DFT results

GaMe3 adsorbed on bare β-Si3N4(0001) (coverage 0.67 per nm², reacted: split into Ga (on N) and 3 × CH3 (on Si), 3 Ga-C bonds opened) was studied in r2SCAN+rVV10 (remark: the surface is metastable, as it has a lower form), where its non-local dispersion part of the adsorption energy equals -0.57 eV.
Within r2SCAN+rVV10, H2O2 adsorbed on bare θ-TaN(0001), ending in Ta (coverage 1.12 per nm², reacted: split into 2 × OH (on Ta), 1 O-O bond opened) (remark: the surface is metastable, as it has a lower form) is found to have a non-local dispersion part of the adsorption energy of -0.29 eV.